Simulation summary

When Cs2CuO2 (P42/mbc) is calculated with r2SCAN meta-GGA, the magnetic moment is 0.0 μB per atom.
We ran r2SCAN meta-GGA on intermetallic Y4Mg3Pt2 (P2/m, No. 10) and found that its magnetic moment is 0.0 μB per atom.
When potassium mercury arsenide (K4HgAs2) (R-3m, No. 166) is calculated with r2SCAN+rVV10, the magnetic moment is 0.0 μB per atom.
When H2 O2 Si1 (P41212, No. 92) is calculated with r2SCAN meta-GGA, the magnetic moment is 0.0 μB per atom.